DFT results

BaAu2O4 (I4_1/a), -1.2% uniaxial strain along [001] / DFT-PBEsol (remark: without LO-TO splitting) / highest zone-center phonon: 627 cm⁻¹
LaCoAl5 (P4/mmm), at 6 GPa / DFT-r2SCAN (remark: without LO-TO splitting) / highest zone-center phonon: 405 cm⁻¹
PtAg3 (Pm-3m), +3% uniaxial strain along [111] / EAM (force field) (remark: without LO-TO splitting) / highest zone-center phonon: 196 cm⁻¹
SnGe6Si (P3m1), at 1 GPa / PET-MAD-S 1.6 (machine-learned potential) (remark: without LO-TO splitting) / highest zone-center phonon: 373 cm⁻¹
HfNbSn (I4/mmm) / DFT-HSE06 (remark: without LO-TO splitting) / highest zone-center phonon: 246 cm⁻¹
SrAu2GaSn (Imm2) / DFT-HSE06 (remark: without LO-TO splitting) / highest zone-center phonon: 208 cm⁻¹
wolfram (P6/mmm) / DFT-r2SCAN (remark: without LO-TO splitting) / highest zone-center phonon: 173 cm⁻¹
Fe3SnAl2 (P4/mmm), on the lattice of Fe3GaAl2 / PET-OMat-S (machine-learned potential) (remark: without LO-TO splitting) / highest zone-center phonon: 363 cm⁻¹
Nb2PbC (P63/mmc), on the lattice of Nb2GaC / DFT-r2SCAN (remark: without LO-TO splitting) / highest zone-center phonon: 719 cm⁻¹
CoIn2 (I4/mcm) / SevenNet-0 (machine-learned potential) (remark: without LO-TO splitting) / highest zone-center phonon: 213 cm⁻¹
SrCaAsI (R3m) / DFT-PBEsol (remark: without LO-TO splitting) / highest zone-center phonon: 201 cm⁻¹
Pb3Sn2S4Se (R3m), -1.6% biaxial strain in the (0001) plane / DFT-PBEsol (remark: without LO-TO splitting) / highest zone-center phonon: 235 cm⁻¹